First-principles data

Ga6MnLa2 (space group Fm-3m) was studied in DFT-r2SCAN, where its electric field gradient (EFG) V_zz at lanthanum nuclei equals 0.00 ×10²¹ V/m², its electric field gradient (EFG) V_zz at manganese nuclei equals 0.00 ×10²¹ V/m², its electric field gradient (EFG) V_zz at gallium nuclei equals -0.77 ×10²¹ V/m², its electric field gradient asymmetry η at the gallium nucleus equals 0.00, its Ga quadrupolar coupling constant C_Q (absolute value) equals 3.20 MHz and its highest-frequency Ga NQR line equals 1.60 MHz.
Al2PtIrCo2Mn2 (space group P-4m2) was studied in DFT-r2SCAN, where its volume per atom equals 13.0 Å^3/atom.
Within DFT-r2SCAN, U4PdGa12 (space group Im-3m) is found to have a N(E_F) with SOC of 0.37 per eV per atom.
ZnAg (space group Cm) was studied in DFT-r2SCAN, where its imaginary dielectric function ε_2 (interband only) at 0.5 eV equals 65, its imaginary dielectric function ε_2 (interband only) at 0.75 eV equals 46, its imaginary dielectric function ε_2 (interband only) at 1 eV equals 41, its imaginary dielectric function ε_2 (interband only) at 1.25 eV equals 25, its imaginary dielectric function ε_2 (interband only) at 1.5 eV equals 16 and its imaginary dielectric function ε_2 (interband only) at 2 eV equals 14.